At the r²SCAN+rVV10, averaged at 300 K level, orthorhombic PtSnS in Pca2₁, orthorhombic shows an average hole effective mass of 0.51 m₀.